Computed values

At the DFT-HSE06 level, the Mg-Au-In compound Mg3Au2In (P4/mmm, #123) shows a computed energy band gap of 0.00 eV.